First-principles data

crystal & space group & functional & average volume per atom [A^3/atom] \\
\hline
GaPSiS & P3m1 & r²SCAN+D3(BJ) & 21.0 \\
NaSc₂BiO₆ & #146 & r²SCAN+D3(BJ)-ATM & 12.6 \\